[rev-vdW-DF2] zirconium hafnium nitride (ZrHf2N4) (R3m): hole mass (harmonic mean over directions) = 0.632 m_e
[PBE] HgPb2TeO6 (Fm-3m) (remark: doubtful: the gap is so narrow that the bands may be inverted): hole mass (harmonic mean over directions) = 0.534 m_e
[LDA (VWN)] SnGeSTe (R3m): hole mass (harmonic mean over directions) = 0.164 m_e
[PW91] silver copper gallium oxide (AgCuGa2O4) (P-6m2) (remark: doubtful): hole mass (harmonic mean over directions) = 4.815 m_e
[r2SCAN] Na2ThN2 (P-3), at 6 GPa: hole mass (harmonic mean over directions) = 1.069 m_e
[GFN1-xTB (tight binding)] ordered Sn0.2Si0.8C (R3m), -1% biaxial strain in the (10-10) plane: hole mass (harmonic mean over directions) = 1.033 m_e, energy relative to the unstrained cell = 3.169 meV/atom, mean in-plane stress, positive in tension = -4.423 GPa
[mBJ] bixbyite In2O3 (Ia-3) (remark: doubtful): hole mass (harmonic mean over directions) = 6.830 m_e
[LDA] lithium tantalum oxide (Li7TaO6) (R3), +3% uniaxial strain along [0001]: hole mass (harmonic mean over directions) = 1.159 m_e, energy relative to the unstrained cell = 3.681 meV/atom, uniaxial stress, positive in tension = 4.707 GPa
[RPBE+D3] ordered Ge0.5Si0.5O2 (P2_1), +0.8% uniaxial strain along [001]: hole mass (harmonic mean over directions) = 2.709 m_e
[WC] scandium indium aluminum oxide (ScInAl2O6) (R3), -1.5% uniaxial strain along [0001] (remark: doubtful): hole mass (harmonic mean over directions) = 1.032 m_e
[LDA] WMo3S4Te4 (Pm): hole mass (harmonic mean over directions) = 1.224 m_e
[r2SCAN] corundum-type Mg4Ta2O9 (P-3c1) (remark: doubtful): hole mass (harmonic mean over directions) = 2.757 m_e
[AM05] Y2ScInN4 (P2/m): hole mass (harmonic mean over directions) = 0.398 m_e
[LDA] Sc2TaNbO8 (P2), +4.5% shear strain between [010] and [100] (remark: doubtful): hole mass (harmonic mean over directions) = 2.774 m_e
[r2SCAN] ordered MoS1.5Te0.5, two-dimensional crystal, -1.5% biaxial strain in its plane: hole mass (harmonic mean over directions) = 4.050 m_e, energy relative to the unstrained cell = 7.284 meV/atom, mean in-plane stress, positive in tension = -2.467 N/m
[rev-vdW-DF2] ordered GeS0.5Se0.5 (Pmn2_1), +0.8% biaxial strain in the (010) plane: hole mass (harmonic mean over directions) = 0.355 m_e, energy relative to the unstrained cell = 0.717 meV/atom, mean in-plane stress, positive in tension = 0.742 GPa